formula & space group & system & functional & result & lab value \\
\hline
HfWO$_5$ & Pmn2$_1$ & +2% biaxial strain in the (010) plane, other dimensions held & RPBE & mean electron mass 0.75 electron masses & - \\
Ti$_2$CO$_2$ & I$\bar{4}$m2 & - & GGA-PBEsol & lattice constant a 3.263 Å; lattice constant c 11.85 Å; density 3.679 g/cm³; mean distance to the nearest neighbour 1.873 Å; shortest distance from C to its first shell of neighbours 2.034 Å; longest distance from C to its first shell of neighbours 2.034 Å & - \\
BiTeCl & P6$_3$mc & +4.5% biaxial strain in the (0001) plane & PBE+D3(BJ) & lattice constant a 4.435 Å; lattice constant c 11.70 Å; density 6.199 g/cm³; mean distance to the nearest neighbour 3.016 Å; shortest distance from Cl to its first shell of neighbours 2.996 Å; longest distance from Cl to its first shell of neighbours 2.996 Å & unstrained BiTeCl (P63mc): a = 4.241 Å \\
MgNi$_4$S$_6$ & R$\bar{3}$ & - & MACE-MPA-0 (machine-learned potential) & lowest optical phonon at the zone centre (negative if imaginary) 82.74 cm⁻¹ & - \\
ordered GeS$_{0.25}$Te$_{0.25}$Se$_{0.5}$ & #6 & -1.5% equibiaxial strain in (001) & rVV10 & longest distance from Te to its first shell of neighbours 2.875 Å; strain normal to the (001) plane 0.902 % & - \\
GeSiAs$_2$O & Cc & -3.6% biaxial strain in the (100) plane, other dimensions held & PET-MAD-S 1.6 (machine-learned potential) & energy relative to the unstrained cell 10.60 meV/atom; mean in-plane stress, positive in tension -2.481 GPa & - \\
galena (PbS) & - & - & GW (G₀W₀@PBE) & calculated band gap 0.81 eV & band gap 0.41 eV (direct) \\
Ti$_3$Zn & Pm$\bar{3}$m & - & PW91 & density of states within about 0.2 eV of the Fermi level 1.140 states/eV per atom & - \\
SbBN$_2$ & R3m & -2.4% biaxial strain in the (0001) plane & GGA-PBEsol & density of states within about 0.2 eV of the Fermi level 0.212 states/eV per atom; mean Fermi velocity 5.220 10⁵ m/s; mean in-plane stress, positive in tension -14.15 GPa & - \\
ordered ZnS$_{0.5}$Se$_{0.5}$ & P3m1 & - & PET-MAD-S 1.6 (machine-learned potential) & volume 21.2 Å³ per atom & - \\
gamma-Si$_3$N$_4$ & - & +1.6% biaxial strain in the (001) plane & HSE06@PBE & calculated smallest direct gap 4.415 eV & unstrained Si3N4 (c (cubic), Fd-3m): band gap 4.8 eV \\
Ba$_2$Sb & I4/mmm & - & GGA-PBEsol & bulk modulus 25 GPa & - \\